crystal  space group  theory  ΔE_Stokes(Eu²⁺) [eV]
Li2CaO2  P-3m1  r2SCAN+U ΔSCF  0.37